Within r2SCAN, a (010)-oriented surface of ordered Cd0.25Zn0.75S0.75Se0.25 (Cm, #8) (thickness t = 7.8 Å) is found to have an electron affinity of 3.57 eV.